* MnAl2Ge (Cmcm, orthorhombic), (130) surface: r2SCAN meta-GGA specific surface energy 1.07 J/m2
* ScNb3O9 (C2/c): PBE0 cell volume per atom 18.8 A^3/atom
* Ca4N2S (Pnma, orthorhombic): GW (G0W0 from r²SCAN) theoretical energy gap 3.17 eV
* Zr2AlSi (Amm2, orthorhombic): r2SCAN meta-GGA volumetric mass density 5.25 g/cm^3, formation energy ΔEcp relative to the most competing phases 25 meV per atom, cohesion energy 5.69 eV atom⁻¹, Fermi-level density of states 0.48 per eV per atom